HISS gives N on Si's site near the interface of SiO2 on Si(001) (model 3) (depth in Si = 7.3 Å, relative to interface 1) (remark: one site in one model; shallow levels aren't counted) a stable charge with the Fermi level at the VBM of Si of 1 e and a stable charge with the Fermi level at the CBM of Si of -1 e. HSE06 hybrid DFT predicts that an O-vacancy–H complex near the interface of HfO2 on SiO2 on Si(001) (model 2) (distance from interface 1 0.0 Å, within Si, upper (001) face adjoining SiO2) (remark: one site in one model; shallow levels aren't counted) has a stable charge with the Fermi level at the VBM of Si of 1 e and a stable charge with the Fermi level at the CBM of Si of -1 e.